With HISS, we obtain for a La dopant on a Hf site complexed with a C dopant on an O site (La_Hf–C_O) in monoclinic hafnium oxide (P21/c) (at the O site with 4 Hf neighbors (average distance 2.20 Å), spin moment 1 μB in the -2 charge state and 0 μB in the -3 charge state, with the -3 charge state in a metastable structure) (remark: the pair isn't bound at some charges; such barriers missed their lab check, and real ones can be far lower) a height of the crossing point above the initial-state minimum in the configuration coordinate diagram, electron capture at q = -2 of 0.21 eV and a Marcus barrier height for electron trapping at the defect with charge -2 of 0.19 eV.